Calculated properties

Task: estimate the LAK on r2SCAN geometries result for a Ga atom (bonded to 4 O; to 5 O without the defect; 3.08 Å from the defect) at an O vacancy holding one H (charge -1; as H on metal; the missing O was bonded to 2 In and 1 Ga; nearest metals In at 1.4 Å, In at 2.1 Å, Ga at 2.7 Å, Ga at 3.2 Å and Zn at 3.2 Å) in low-density a-InGaZnO4 (ρ = 5.53 g/cm³) (remark: such values missed their lab check; a learned potential made the glass; it may ionize in a larger cell; metals trap two of the electrons, and in HSE06 such forms are almost never as stable as charge +1).
Answer: ⁷¹Ga QCC (C_Q) 13.6 MHz

Q: What does PBE0-D3(BJ) give for the gas-phase reaction Te(NH2)2 → Te(NH2) + NH2?
A: The Te-N bond distance to the departing ligand in the reactant complex is 2.007 Å, the total Mayer-Wiberg bond order to the leaving ligand is 0.92, the relaxed force constant (1/compliance constant) of the scissile bond is 250 N/m, the net charge on the dissociating ligand in the undissociated reactant from Bader analysis is -0.46 e and the electronic bond dissociation energy without fragment relaxation is 252 kJ/mol.

Q: What does HISS + transition-state theory with r2SCAN prefactors give for oxygen vacancy (V_O) in a-In2O3 (180-atom sample no. 2) (remark: a learned potential made the glass; not checked against measurements; corrected for the glass's own relaxation)?
A: The log10 of the defect diffusivity in cm²/s, charge +2, 100 °C is -15.0, the log10 of the defect diffusivity in cm²/s, charge +2, 200 °C is -12.1, the log10 of the defect diffusivity in cm²/s, charge +2, 300 °C is -10.3 and the log10 of the defect diffusivity in cm²/s, charge +2, 400 °C is -9.0.

Task: estimate the LDA result for wurtzite-structure AlN containing 16.7 at.% calcium and 16.7 at.% zirconium relative to total cations ((0001) film at 0% biaxial strain, one quasi-random Al32Ca8Zr8N48 cell) (remark: the same calculation in r2SCAN+rVV10 missed its lab check).
Answer: kt² 14.7 %

Q: What does HSE06 give for Be-doped wurtzite ZnO with Be on 4.17% of cation sites (stress-free, one quasi-random Zn46Be2O48 cell) (remark: not checked against measurements)?
A: The c-axis longitudinal speed of sound under open-circuit conditions is 6.56 km s⁻¹.

Q: What does ωB97M-V//ωB97X-D3(BJ) give for the gas-phase oxidative addition Mo(CO)5 + CH3CH2I → Mo(C2H5)I(CO)5 (remark: this method missed its lab check on activation energies; backside and radical paths weren't searched)?
A: The singlet TS enthalpy relative to isolated reactants (T = 298 K) is 67.2 kJ/mol.

Q: What does r2SCAN+rVV10 give for Y-doped wurtzite GaN with Y on 41.7% of cation sites (stress-free, one quasi-random Ga28Y20N48 cell) (remark: not checked against measurements)?
A: The kt² is 14.6 %.

Task: estimate the r2SCAN+rVV10//rev-vdW-DF2 result for Ru(acac)3 adsorbed on Ru/Si-terminated CsCl-type RuSi(110) (acac: acetylacetonate) (remark: the same calculation in rev-vdW-DF2 missed its lab check).
Answer: binding energy to the surface (negative if bound) -1.40 eV and E_f (vs. Ru(s), CH4(g), H2O(g), H2(g)) 17.52 eV